TiO2:Al,Ta (rutile, 1 Al_Ti + 1 Ta_Ti in 8 f.u.), lowest arrangement found, (110) film at +2% biaxial strain, space group P1, the ideal rutile cell's axes a ≤ b, single domain at 0 K and fixed strain | LDA (remark: the same calculation in r2SCAN+rVV10 missed its lab check; for one orientation of the dopants; seems to include a switch that may be irreversible; the cell is polar, so this may be a frozen ferroelectric's response; r2SCAN+rVV10 missed a lab check of how strain shifts anatase's soft mode; undoped rutile TiO2 comes out much too soft) | field-induced polarization perpendicular to the film at 1 MV/cm, for the softer field polarity 16.77 μC/cm² | capacitive energy density at 1 MV/cm (E ⊥ film plane, softer bias direction) 4.58 J/cm³
rutile cell of 8 TiO2 formula units with 2 Ti replaced with Al and 1 O atom removed, lowest arrangement found, (100) film at +1% biaxial strain, space group P1, the ideal rutile cell's axes, single domain at 0 K and fixed strain | r2SCAN+rVV10 with PBEsol's Born charges and ε∞ (remark: this method missed its lab check; r2SCAN+rVV10 missed a lab check of how strain shifts anatase's soft mode; undoped rutile TiO2 comes out much too soft) | field-induced polarization perpendicular to the film at 1 MV/cm, for the softer field polarity 2.49 μC/cm² | capacitive energy density at 1 MV/cm (E ⊥ film plane, softer bias direction) 1.25 J/cm³
TiO2 (anatase, 8 f.u. cell, 1 Sn in place of Ti), (101) film at 0% biaxial strain, space group P-42m, the ideal anatase cell's axes, single domain at 0 K and fixed strain | LDA (remark: the same calculation in r2SCAN+rVV10 missed its lab check; r2SCAN+rVV10 missed a lab check of how strain shifts anatase's soft mode) | field-induced polarization perpendicular to the film at 1 MV/cm, for the softer field polarity 3.97 μC/cm² | capacitive energy density at 1 MV/cm (E ⊥ film plane, softer bias direction) 1.97 J/cm³
perovskite SrTiO3 with 3 Sr replaced by Ba in a supercell of 4 formula units, lowest arrangement found, (111) film at -2% biaxial strain, space group Pm, pseudocubic axes a ≤ b ≤ c, single domain at 0 K and fixed strain | LDA (remark: the same calculation in r2SCAN+rVV10 missed its lab check; functionals disagree on how polar it is; for one orientation of the dopants; seems to include a switch that may be irreversible; the cell is polar, so this may be a frozen ferroelectric's response; r2SCAN+rVV10 missed a lab check of how strain shifts anatase's soft mode; omits the quantum motion that keeps real SrTiO3 non-polar) | field-induced polarization perpendicular to the film at 1 MV/cm, for the softer field polarity 40.94 μC/cm² | capacitive energy density at 1 MV/cm (E ⊥ film plane, softer bias direction) 5.02 J/cm³
rutile cell of 16 TiO2 formula units with 2 Ti replaced with Al and 1 O atom removed, lowest arrangement found, (110) film at -1% biaxial strain, space group Fmm2, the ideal rutile cell's axes a ≤ b, single domain at 0 K and fixed strain | r2SCAN+rVV10 with PBEsol's Born charges and ε∞ (remark: this method missed its lab check; the rutile cell can't hold a distortion that may lower it; functionals disagree on how polar it is; for one orientation of the dopants; seems to include a switch that may be irreversible; the cell is polar, so this may be a frozen ferroelectric's response; r2SCAN+rVV10 missed a lab check of how strain shifts anatase's soft mode; undoped rutile TiO2 comes out much too soft) | field-induced polarization perpendicular to the film at 1 MV/cm, for the softer field polarity 17.09 μC/cm² | capacitive energy density at 1 MV/cm (E ⊥ film plane, softer bias direction) 7.64 J/cm³